orthorhombic (Pca2_1) Hf0.5Zr0.5O2(111) ferroelectric capacitor with Ru(0001) electrodes at zero bias, 6 cation planes thick, ordered alloy, hcp Ru strained to fit the film, abrupt single-domain model, polarization counted from cubic fluorite, with La in place of all the outermost cations and 1/2 O removed for each outermost cation at its top interface, at the top electrode by r2SCAN+rVV10 (remark: this method missed its lab check; includes any change in the interface's bonding) => electron barrier change ΔΦ_n upon polarization switching (away from the electrode minus toward it) 0.26 eV, electron barrier change ΔΦ_n upon switching, scaled to the thick-film limit (polarization away from the electrode minus toward it) 0.25 eV, effective screening length 0.035 Å